Simulation summary

[r2SCAN] YCuS₂ [Pnma]: energy relative to the C2/m structure = 1.54 meV/atom
[rSCAN] CuS [P63/mmc] (remark: doubtful: it includes the strain energy of another functional's geometry): energy relative to the C2/m structure = 73.04 meV/atom
[PBEsol] MgZnO2 [P3m1]: energy relative to the C2/m structure = 2.17 meV/atom
[HSE06] germanium(IV) oxide [I4₁/amd] (remark: doubtful: two programs disagree under PBEsol): energy relative to the C2/m structure = 18.93 meV/atom
[HSEsol+SOC] CaCu₂Sn₂ [Cmcm] (remark: doubtful: it includes the strain energy of another functional's geometry): energy relative to the C2/m structure = 43.39 meV/atom
[r2SCAN] SiO2 [I41/amd]: energy relative to the C2/m structure = 15.79 meV/atom
[HSE06] CuAsSe₄ [C2/c] (remark: doubtful: it includes the strain energy of another functional's geometry): energy relative to the C2/m structure = -67.50 meV/atom
[LDA] Cu2Te [P4/nmm] (remark: doubtful: it includes the strain energy of another functional's geometry): energy relative to the C2/m structure = 86.41 meV/atom
[r2SCAN] PbAs [P63/mmc] (remark: doubtful: it includes the strain energy of another functional's geometry): energy relative to the C2/m structure = 55.30 meV/atom
[OFR2] trizinc diantimonide [P3̄m1] (remark: doubtful: it includes the strain energy of another functional's geometry): energy relative to the C2/m structure = 57.84 meV/atom
[CAM-B3LYP] TeAsBr [P3m1] (remark: doubtful: it includes the strain energy of another functional's geometry): energy relative to the C2/m structure = 142.6 meV/atom
[LAK] RhCu5 [Amm2] (remark: doubtful: it includes the strain energy of another functional's geometry): energy relative to the C2/m structure = 24.47 meV/atom
[MEAM (force field)] B2 CoFe [Pm-3m]: energy relative to the C2/m structure = -2.57 meV/atom
[MS-PBEl] SrP [Fm3̄m] (remark: doubtful: it includes the strain energy of another functional's geometry): energy relative to the C2/m structure = 263.7 meV/atom
[r2SCAN+rVV10] Zr2PdSi2 [P4/mbm] (remark: doubtful: it includes the strain energy of another functional's geometry): energy relative to the C2/m structure = 28.00 meV/atom
[r2SCAN+D3(BJ)] AsSb [Fm3̄m]: energy relative to the C2/m structure = 43.20 meV/atom
[PET-MAD-S 1.6 (machine-learned potential)] cubic diamond (carbon): energy relative to the C2/m structure = -205.5 meV/atom
[MS-PBEl] cobalt monogermanide [P6₃/mmc], starting prototype: wurtzite (remark: doubtful: it includes the strain energy of another functional's geometry): energy relative to the C2/m structure = 549.1 meV/atom
[RPA@r2SCAN] SrHOCl [P3m1]: energy relative to the C2/m structure = 26.39 meV/atom